Calculated properties

## triclinic ordered Hf0.5Zr0.5O2 (space group P-1), Al substituting for Zr, atomically ordered alloy
r²SCAN with HSE06 band edges + a polaron self-interaction correction results
remark: a charge may not be stable; such peaks were too low in GaN; this method missed its lab check on levels
emission maximum assuming radiative electron capture by a center of charge 0: 2.89 eV

## clean (110) facet of Mo, reaction AlEt3 → C6H14Al* + H* (by C-H scission; AlEt3 = triethylaluminium) at a full inhibitor layer of aniline (bound by aniline → C6H6N* + ½ H2; 2.6 per nm²), slab cell with a surface area of 1.54 nm²
r²SCAN+rVV10 results
remark: not checked against measurements
transition-state energy referenced to the reactants at infinite separation: 1.08 eV
activation barrier relative to the adsorbed state: 2.21 eV
shift of the transition-state energy by the inhibitor, inhibited less uninhibited surface, each at its best site: 3.26 eV

## amorphous SiCN:H with a hydrogen content of 21 at.% (simulation cell Si46N32C26H28), one He atom, at the minimum-energy site of one simulation cell, centre 2.23 Å from the closest atom of the guest-free glass, closest contact He···H = 2.23 Å
PBE0-D3(BJ) on r²SCAN+rVV10 geometries results
remark: not checked against measurements; the glass is a bond-switching model
insertion energy (from the gas phase, negative when bound): -0.05 eV

## TaI⁺ + I + 2e⁻ channel in electron ionization of gaseous TaI2
CCSD(T)//ωB97X-D3(BJ) results
remark: not checked against measurements; includes a large, rough spin-orbit shift; a ground state's spin is unsure
thermodynamic threshold (T = 0 K): 10.86 eV

## cubic tantalum metal (Ta) (space group Im-3m), [1-10] step on the (110) surface, not reconstructed, height of one monolayer
DFT (PBEsol) results
remark: not checked against measurements; not resolved from the numerical error
inverse-square step repulsion constant A (A/w² contribution to the step energy per length at separation w): 41 meV Å

## reaction SiH3N(CH3)2* → SiH2N(CH3)2* + H* on Ni-terminated δ-Ni2Si(100) (axes b < a < c) precovered with 1.3 iPr-amd per nm², 1.57 nm² cell, iPr-amd: N,N'-diisopropylacetamidinate
optB88-vdW//rev-vdW-DF2 results
remark: the same calculation in rev-vdW-DF2 missed its lab check on clean surfaces' barriers; the surface itself rearranges; the layer rearranges into a higher form than its reference, and a lower one may exist
activation energy from the adsorbed reactant: 0.33 eV

## SiO2/GaN(1-100) interface with a nearby nitrogen vacancy, within GaN, 0.5 Å from interface no. 1
HSE06 hybrid DFT results
remark: one site in one model; shallow levels aren't counted; the defect moves or rebonds away from this site; includes a wider rearrangement of the stack; the carrier is trapped on other atoms nearby
most stable defect charge state with the Fermi energy at the valence-band maximum of GaN: 3 e
q(EF = E_CBM), GaN: -1 e

## polar orthorhombic (Pca21) ZrO2 with Sr on 6.25% of the cation sites and compensating vacancies on 3.12% of the O sites, with the dopants filling adjacent cation planes in turn, normal to the polar phase's b axis, stress-free, Zr30Sr2O62 cell, single domain, axis 1 the long one and 3 along the polarization as counted from fluorite
r²SCAN+rVV10 results
remark: not checked against measurements
d33: -1.5 pm/V
d31: -2.6 pm/V
d32: -3.1 pm/V
d15: -5.9 pm/V
d24: 6.8 pm/V
clamped-film piezoelectric coefficient d33,f along c: -3.28 pm/V